With ωB97X-D3(BJ), we obtain for gaseous CF2=C=CF2 (name: tetrafluoroallene) a vibrational zero-point energy of 0.740 eV, a harmonic wavenumber of the lowest-frequency vibration of 93 1/cm and a highest harmonic frequency ω_max of 2163 1/cm.